Calculated properties

triclinic K3Pb2Cl8 (space group P-1)
functional: PBEsol
formation energy per atom: -1.43 eV/atom

tetragonal Sc3Rh2Al (1 0 1) surface (space group P4/mmm), slab thickness = 12.3 Å
functional: HSE06
calculated band gap E_g: 0.00 eV

tetragonal ordered Hf0.5Zr1.5Pd (space group P4mm)
functional: r2SCAN
a-axis length: 3.316 Å
cell length c: 10.83 Å
D_calc: 9.273 g/cm^3
mean distance to the closest neighbouring atom: 2.886 Å
average distance d_avg from Hf to the 14 nearest atoms: 3.152 Å

orthorhombic Cr4N (space group Fdd2)
functional: PET-OMat-S (machine-learned potential)
shear modulus (VRH average): 39.91 GPa
E_Hill: 113.7 GPa
ν_VRH: 0.424
longitudinal sound velocity v_l (polycrystalline): 6.550 km/s
speed of sound (shear waves, polycrystal): 2.380 km/s
elastic Debye temperature θ_D: 367.9 K

orthorhombic Bi3Sb5O4S8 (space group Imm2)
functional: MACE-MPA-0+D3(BJ) (machine-learned potential)
formation energy per atom: -0.80 eV/atom

triclinic Fe3Al2Si3 (space group P-1), bromine-for-silicon substitution (Br_Si) (6-fold site), 1-in-12 replacement
functional: r2SCAN
remark: doubtful: the result may have an error that comes from the set-up or the analysis
average nearest-neighbor distance at the 6-coordinate dopant site: 2.540 Å

hexagonal Hf2ZnC (10-10) surface (space group P63/mmc), slab thickness = 5.6 Å
functional: HSE06
calculated band gap E_g: 0.00 eV

calcium peroxide, film, in (001) orientation,, with a thickness of about 14 Å
functional: r2SCAN
ionisation energy: 4.09 eV

cubic Y2ZnAl (1 1 0) surface (space group Fm-3m), slab thickness = 12.6 Å
functional: r2SCAN
D(E) averaged from about 0.2 eV below to about 0.2 eV above E_F: 0.899 states/eV per atom

cubic KVCl6 (space group F-43m), neutral vanadium vacancy (Vac_V), 32 atoms/cell
functional: PBEsol
total magnetic moment per cell: 1 μB
maximum local spin moment: 0.370 μB

monoclinic Hf2CuGe (0 1 0) surface (space group P21/m), slab thickness = 3.7 Å
functional: MACE-MPA-0 (machine-learned potential)
γ_surf: 1.74 J m-2

MgSc3Ru2 (space group P4/mmm), Ni substituting for Ru, 1 in 8
functional: HSE06
remark: doubtful: it includes the strain energy of another functional's geometry
ΔE_sub: 0.50 eV

La6In2N, film, in (111) orientation,, film thickness ~12 Å, plane indexed on the ordered lattice, Fe replacing the outermost In atoms
functional: PBEsol
remark: doubtful
net magnetic moment μ: 0.15 μ_B/atom

monoclinic Ba2Al (0 1 0) surface (space group C2/m), slab thickness = 9.1 Å
functional: PET-MAD-S 1.6 (machine-learned potential)
γ_surf: 0.31 J m-2

orthorhombic perovskite lanthanum indate, arsenic-for-oxygen substitution (As_O) (3-fold site), 1-in-24 replacement
functional: r2SCAN
total magnetic moment per cell: 1 μB
maximum local spin moment: 0.416 μB

trigonal SrAg2S2 (space group P-3m1), sodium-for-strontium substitution (Na_Sr), 1-in-9 replacement
functional: HSE06
ΔE_sub: 3.55 eV

orthorhombic Ba2Ag3In4Ga (space group C222), lead-for-indium substitution (Pb_In) (site 3 of 3), 1-in-12 replacement
functional: r²SCAN+rVV10
D(E) averaged from about 0.4 eV below to about 0.4 eV above E_F: 0.508 states/eV per atom

monoclinic ordered Hf0.5Zr0.25Ti0.25N (0 1 0) surface (space group C2/m), slab thickness = 6.3 Å
functional: r2SCAN
D(E) averaged from about 0.2 eV below to about 0.2 eV above E_F: 0.504 states/eV per atom

tetragonal ordered TiCoCuGa0.5In0.5 (space group P-4m2)
functional: PBEsol
volume: 13.3 A^3/atom

tetragonal Al4CN2O (space group I-42m), neutral carbon vacancy (V_C), 40 atoms/cell
functional: r²SCAN+D4
total magnetic moment per cell: 2 μB
maximum local spin moment: 0.069 μB

cubic WPd12 (space group Im-3)
functional: PET-MAD-S 1.6 (machine-learned potential)
remark: without LO-TO splitting
highest Γ-point phonon frequency: 222 cm⁻¹

tetragonal Zr2AuAl2 (1 0 0) surface (space group P4/mbm), slab thickness = 19.7 Å
functional: r2SCAN
γ_surf: 1.90 J m-2

rhodium, film, in (0001) orientation,, approximately 13 Å thick, with Ni on the outermost Rh sites
functional: HSE06
D(E) averaged from about 0.2 eV below to about 0.2 eV above E_F: 0.506 states/eV per atom
spin polarization around the Fermi energy: -37.29 %
maximum local spin moment: 1.422 μB

orthorhombic LaIrAl2 (1 1 0) surface (space group Cmcm), slab thickness = 7.8 Å
functional: PBEsol
electron work function: 4.28 eV

tetragonal Zr2Ge (0 0 1) surface (space group P4/nmm), slab thickness = 7.7 Å
functional: r2SCAN
electron work function: 3.01 eV

Mg2Si (space group P4/nmm), (100) surface, 6.2 Å film
functional: PBEsol
electron work function: 4.01 eV

Cs3RbTe2Cl8Br4 (space group P-4m2)
functional: PBEsol
K_0: 11 GPa

MnAl2Ge, (001) film, about 8 Å thick (on the ordered crystal's own axes), with Ga for the outermost Al
functional: PBEsol+SOC
D(E) averaged from about 0.2 eV below to about 0.2 eV above E_F: 0.805 states/eV per atom
maximum local spin moment: 2.090 μB
largest single-atom μ_orb (magnitude): 0.045 μB

Ag2Ti2HfS6 (space group P-31m), Mg substituting for Ti, 16.7% Mg
functional: vdW-DF-cx
D(E) averaged from about 0.4 eV below to about 0.4 eV above E_F: 0.482 states/eV per atom

orthorhombic MnFeB2 (0 1 0) surface (space group Amm2), slab thickness = 5.8 Å
functional: r2SCAN
γ_surf: 3.27 J m-2

Pd5SnTe2, neutral Pd vacancy (10-fold site) in a sheet, 32-atom cell
functional: PBEsol
D(E) averaged from about 0.4 eV below to about 0.4 eV above E_F: 0.441 states/eV per atom

rhombohedral ordered Ga0.8Al0.2P0.4Sb0.6 (space group R3m), zinc-for-gallium substitution (Zn_Ga) (site 3 of 4), 1-in-16 replacement
functional: MACE-MPA-0 (machine-learned potential)
ΔE_sub: 0.10 eV